Computed values

r2SCAN predicts that the (10-10) surface plane of scandium gold germanide ScAuGe (space group P63mc, hexagonal) (7.5 Å thin film) has a vacuum work function of 4.80 eV. r2SCAN gives the (11-20) surface plane of tungsten molybdenum carbide WMo2C3 (space group P-6m2, hexagonal) (7.2 Å thin film) a vacuum work function of 4.41 eV. r2SCAN predicts that the (010) surface of AuCu3Sn4 (space group C2/m) (10.7 Å film) has a vacuum work function of 4.41 eV. PBEsol predicts that the (100) surface of CaCoNiAs2 (space group I-4m2) (4.0 Å film) has a vacuum work function of 4.65 eV. PBE+D3(BJ) predicts that a sheet of hafnium vanadium selenide HfVSe4 (space group P2/m, monoclinic) (thickness of 2 layers) has a vacuum work function of 5.36 eV. PBEsol gives the (100) surface plane of cesium zirconium arsenide CsZr2As2 (space group I4/mmm, tetragonal) (4.5 Å thin film) a vacuum work function of 3.14 eV. PBEsol predicts that the (001) surface plane of tantalum hafnium silicide Ta2HfSi6 (space group C222, orthorhombic) (6.6 Å thin film) has a vacuum work function of 4.19 eV. In experiments on Cs (Im-3m), the work function is 1.89 eV (mean of literature values). PBEsol predicts that a (0001)-oriented Cs surface (space group P63/mmc, hexagonal) (13.2 Å thin film) has a vacuum work function of 2.13 eV. PBEsol predicts that the (11-20) surface plane of Ni-Au-In-Bi compound Ni2AuInBi (space group P3m1, trigonal) (6.5 Å thin film) has a vacuum work function of 4.53 eV. PBE+D3(BJ) predicts that a sheet of 1T-PtSe2 (space group P-3m1) (4 layers) has a vacuum work function of 4.75 eV. PW91 gives the (110) surface of TiW4 (space group C2/m) (8.4 Å film) a vacuum work function of 3.95 eV. PBE+D3(BJ) predicts that the (110) surface of orthorhombic Sr2Ge (space group Pnma) (8.8 Å film) has a vacuum work function of 1.48 eV. r2SCAN gives a (101) film of Ni-Fe compound NiFe (approximately 10 Å thick, {111} in cubic notation, with manganese replacing the outermost iron) a vacuum work function of 4.73 eV. PBEsol gives a (110)-oriented ordered Hf0.5Zr0.5C surface (space group P4/mmm, tetragonal) (7.0 Å thin film) a vacuum work function of 3.89 eV. PBEsol predicts that a (100)-oriented ordered Hf0.5Zr0.5N surface (space group Pmmn, orthorhombic) (7.9 Å thin film) has a vacuum work function of 3.89 eV. r2SCAN predicts that the (010) surface plane of Co-Pt-Ni compound CoPt2Ni2 (space group Imm2, orthorhombic) (7.2 Å thin film) has a vacuum work function of 5.08 eV.